First-principles data

At the HSE06 hybrid DFT level, a Si_B-Si_B pair in zincblende BN (charge +1, spin 1/2, about C2v symmetry, nucleus: N with 3 B at 1.57 Å and 1 Si at 1.73 Å, 1.73 Å from the atom with the most spin, mean of 2 alike) shows an isotropic hyperfine parameter A_iso of ¹⁴N of 12.1 MHz, a dipolar hyperfine coupling T of ¹⁴N (A∥ = A_iso + 2T) of 0.38 MHz, a ¹⁴N quadrupole coupling constant e²qQ/h of -0.74 MHz, an asymmetry parameter of the electric-field-gradient (EFG) tensor of 0.07, a spin density integrated over the atom's Voronoi cell of 0.007 electrons and a PAW-sphere s spin population of the atom of 0.004 electrons.

At the r²SCAN on HSE06 geometries level, Ti_Al in wurtzite AlN (charge -1, spin 1, about C3v symmetry, nucleus: N with 3 Al at 1.83 to 1.85 Å and 1 Ti at 2.07 Å, 2.07 Å from the atom with the most spin, mean of 3 alike) (remark: in a test radical the isotropic part was over 25% off the all-electron value) shows an isotropic hyperfine parameter A_iso of ¹⁴N of -0.94 MHz and a dipolar hyperfine coupling T of ¹⁴N (A∥ = A_iso + 2T) of 0.52 MHz.